## V5S8 (pentavanadium octasulfide) (No. 12), +1% isotropic strain within the (100) plane
MACE-MPA-0 (machine-learned potential) results
total energy per atom referenced to zero strain: 1.427 meV per atom
mean biaxial stress (tension positive): 1.362 GPa

## OSeTi (No. 144)
PBEsol+DMFT results
largest persistent d-electron local moment in the paramagnet: 0.000 Bohr magnetons
max. d-shell μ_inst: 1.319 Bohr magnetons